Simulation summary

GeSiO4 [I41md] / DFT (r2SCAN) / average volume per atom 8.6 Å³ per atom
ordered MoS$_{1.5}$Se$_{0.5}$ [C2/m], two-dimensional (2D) nanosheet, 2-layer / DFT-LDA / cleavage energy 0.37 J/m2